First-principles data

a-Al2O3 with an OH site density of 7.2 sites/nm², reaction O-H* + HfCp2Me2 → O-Hf(C5H5)2Me* + CH4 (HfCp2Me2 = bis(cyclopentadienyl)dimethylhafnium), 1.11 nm² cell, gas at 10 Pa / transition-state theory on HSE06-D3(BJ)//r²SCAN+rVV10 (remark: r2SCAN+rVV10 missed its lab check on sticking probabilities; includes a surface proton's move; one patch of a glass that a learned potential made; the slab has a lower form) / E_a(from adsorbed state, 250 °C) in the Arrhenius rate law 0.22 eV / lg(k/s⁻¹) for the reaction starting from the adsorbed state, 250 °C 10.9